First-principles data

## gas-phase dissociation GeH3(NHtBu)⁺ → GeH3⁺ + NHtBu
ωB97M-V//ωB97X-D3(BJ) results
remark: not checked against measurements
reaction energy for dissociation at 0 K: 3.20 eV

## a-SiO$_{2}$ (4.1 Si-CH$_{3}$/nm²), etch step (*O)3Si(CH3) + H2O(g) → (*O)2Si(CH3)(OH) + *OH (H2O breaking the Si-O back bond), four-coordinate Si site, Si-O = 1.61/1.64/1.66 Å and Si-C = 1.84 Å in the initial state, 1.66 Å bond dissociates, 1.45 nm² periodic cell
r2SCAN+rVV10 results
remark: one patch of a glass that a learned potential made; one site of one small amorphous model
ZPE correction to the activation energy from the adsorbed state: -0.08 eV
ZPE correction to the transition-state energy relative to the separated reactants: -0.02 eV
ZPE correction to the reactant adsorption energy: 0.06 eV

## an isolated pair of neutral Mg and Sr atoms, lowest electronic state found, relative to the separate atoms
scalar-relativistic r2SCAN results
remark: not checked against measurements
V(r = 1.1 Å): 69.81 eV
V(r = 1.2 Å): 49.82 eV
V(r = 1.3 Å): 35.31 eV
V(r = 1.4 Å): 25.17 eV
V(r = 1.5 Å): 18.18 eV
V(r = 1.6 Å): 13.37 eV

## α-Al2O3 [R-3c], interstitial F
HSE06 results
remark: a lower state may be missing; the host's gap may be too narrow; this method missed its lab check
(+/−) transition level above the valence band: 2.65 eV
(+/−) transition level below the conduction band: 5.46 eV

## amorphous InGaZnO_x (In/Ga/Zn molar ratio 3/1/2), Zn atom (bonded to 4 O; 3.20 Å from the defect) at an O vacancy holding one H (charge +1; as H on metal; the missing O was bonded to 2 In, 1 Ga and 1 Zn; nearest metals Zn at 2.0 Å, In at 2.1 Å, Ga at 2.3 Å, In at 2.5 Å and Zn at 3.2 Å)
HSE06 on r2SCAN geometries results
remark: such values missed their lab check; a learned potential made the glass
nuclear quadrupole coupling constant C_Q of ⁶⁷Zn: -21.1 MHz

## Ni substituting for Mo in free-standing monolayer 2H-MoSe$_{2}$
dielectric-dependent range-separated hybrid r2SCAN results
remark: such values missed their lab check
(−/2−) double acceptor level above the valence band: 2.27 eV
(−/2−) double acceptor level below the conduction band: 0.17 eV
absolute (-1/-2) transition level (vacuum level = 0): -3.71 eV

## Ga-substituted wurtzite AlN (83.3% cation-site substitution), zero stress, one Ga$_{40}$Al$_{8}$N$_{48}$ special quasirandom structure (SQS), single-domain
r2SCAN+rVV10 results
remark: this method missed its lab check
piezoelectric charge constant d33: 2.9 pm/V
piezoelectric charge constant d31: -1.5 pm/V
piezoelectric charge constant d15: -3.2 pm/V
effective piezoelectric coefficient d33,f of a clamped film along c: 2.15 pm/V

## free-standing cubic (P-43m) HfO$_{2}$(111) slab with 5 cation layers, at -3% biaxial strain, bare, held to its symmetry
PBEsol on r2SCAN+rVV10 geometries results
remark: not checked against measurements; keeps its phase only while its symmetry is held
surface energy (mean of both faces, relative to the equally strained crystal): 0.91 J/m2
relative energy (unstrained monoclinic P21/c bulk taken as zero): 437.1 meV per cation
vacuum level offset ΔE$_{vac}$ (positive polar face minus negative polar face): -0.53 eV

## C in place of one Mo atom 3.0 Å below the Mo(100) surface, C relaxes off the site
rev-vdW-DF2 results
remark: this method missed its lab check on pure metals
substitution energy E$_{subst}$ with CH$_{4}$ gas minus 2 H$_{2}$ as the C source and solid Mo as the Mo sink: 3.45 eV
ΔE$_{seg}$ (this site minus the equivalent site at 4.6 Å depth): -0.17 eV

## L12 LaSn$_{3}$ [#221], geometry optimized at the r²SCAN level
HSE06 results
ballistic-limit conductance per cross-sectional area, current crossing the (001) plane: 0.785 ×10¹⁵ S/m²
ballistic-limit conductance per cross-sectional area, current crossing the (110) plane: 0.765 ×10¹⁵ S/m²
ballistic-limit conductance per cross-sectional area, current crossing the (111) plane: 0.761 ×10¹⁵ S/m²

## Al(C$_{2}$H$_{5}$)$_{2}$Cl* on Al/Sc-terminated Al$_{3}$Sc(111)
rev-vdW-DF2 results
shortest Al_ads–Al_surf distance: 2.89 Å
d$_{min}$(Al–Sc), adsorbate Al to surface Sc: 3.23 Å
d$_{min}$(Cl–Sc), adsorbate Cl to surface Sc: 2.55 Å
length of the Al–C bond in the adsorbed state: 2.00 Å
intra-adsorbate C–C bond length: 1.53 Å
length of the Al–Cl bond in the adsorbed state: 2.30 Å

## the reaction cyclo[CCCHCHCH]* → CCHCHCHC* on Al/Ni-terminated NiAl(110)
optB88-vdW//rev-vdW-DF2 results
remark: the same calculation in rev-vdW-DF2 missed its lab check
activation energy (E$_{a}$) relative to the adsorbed reactant state: 0.70 eV

## Si, Cr$_\text{i}$-Ge$_\text{Si}$ complex, charge +1, spin 5/2, about C2v symmetry, nucleus: Si with 4 Si at 2.33 to 2.35 Å, 4.8 Å from the atom with the most spin, mean of 2 alike
DD-PBE0 on HSE06 geometries results
spin density integrated over the atom's Voronoi cell: 0.014 electrons

## electron-induced dipolar dissociation (DD) of an isolated BiI molecule into Bi⁺ and I⁻
ωB97M-V//ωB97X-D3(BJ) results
remark: not checked against measurements; an atom's spin-orbit lowering may be too small
thermochemical onset at 0 K: 6.36 eV

## amorphous In-Zn oxide (In:Zn = 1:5), Zn atom (bonded to 4 O; 3.60 Å from the defect) at an O vacancy holding one H (charge -1; as H on metal; the missing O was bonded to 4 Zn; nearest metals Zn at 1.8 Å, Zn at 1.9 Å, Zn at 2.2 Å, Zn at 2.8 Å and Zn at 3.4 Å)
HSE06 on r2SCAN geometries results
remark: such values missed their lab check; a learned potential made the glass; it may ionize in a larger cell; metals trap two of the electrons, and in HSE06 such forms are almost never as stable as charge +1
nuclear quadrupole coupling constant C_Q of ⁶⁷Zn: 22.0 MHz

## inverse spinel Zn$_{2}$SnO$_{4}$ [#91], Cl$_\text{i}$
r2SCAN with HSE06 band edges results
remark: a lower state may be missing
zero-phonon line (ZPL) for hole capture at q = -1: 2.35 eV
relaxation energy for hole capture in charge state -1: 1.06 eV
average phonon energy ⟨ħω⟩ for hole trapping at a defect of charge -1: 35 meV
lower limit on the Huang–Rhys factor for hole capture by a center of charge -1: 30.4
classical barrier height E$_{b}$ for nonradiative h⁺ capture at q = -1: 0.39 eV
300 K emission peak width (FWHM) for capture of a VBM hole by the -1 charge state: 0.59 eV